Q: What does HSE06 give for the (110) surface of Ta3Nb4 in I4/mmm (7.0 Å film)?
A: The theoretical energy gap is 0.00 eV.

Task: estimate the N12 result for As substituting for Te (next to 6 Sn) in Sn4Ge2S3Te3 in Pm (1 in 6) (remark: doubtful: it includes the strain energy of another functional's geometry).
Answer: substitution energy 0.45 eV

Q: What does HISS give for an IrRh2NiAl4(10-10) slab in R-3m (4.8 Å slab)?
A: The theoretical energy gap is 0.00 eV.

Task: estimate the PBEsol result for the neutral Ta vacancy (V_Ta) (6-fold site) in Ti3Ta3C4Si2 in P-3m1 (48-atom cell, μ_i = μ_i(pure element)).
Answer: defect formation energy 6.26 eV